## amorphous InGaZnO4, O atom (bonded to 1 Ga and 2 Zn; 2.84 Å from the defect) at an O vacancy holding two H (charge +2; as one H on metal and a hydroxyl; the missing O was bonded to 3 In and 1 Ga; nearest metals In at 2.1 Å, In at 2.2 Å, Ga at 2.3 Å, In at 2.4 Å and Ga at 3.4 Å)
HSE06 on r²SCAN geometries results
remark: such values missed their lab check; a learned potential made the glass
C_Q(¹⁷O): 5.23 MHz

## a-SiO2, surface OH number density = 4.1 per nm², etch step (*O)SiF3 + HF(g) + HF(g) → *OH + HF(g) + SiF4(g) (HF breaking the last Si-O back bond, with a second HF as the proton's relay; once the site has reacted with 2 HF), four-coordinate silicon site, initial bond distances 1.56, 1.57 and 1.57 Å to fluorine and 1.60 Å to oxygen, 1.45 nm² cell
r²SCAN+rVV10 results
remark: one patch of a glass that a learned potential made; one site of one small amorphous model; the surface is metastable, as it has a lower form
bond distance of the new O–H bond in the final state: 0.97 Å